Compound	Theory	Optical depth of the first electron [eV]	Correlation energy U [eV]	Binding energy [eV]
three-coordinated O vacancy next to the La dopant in HfO2 (Δμ(O) = −3.9 eV)	VASP (PBEsol, Makov-Payne)	2.23	0.837	1.05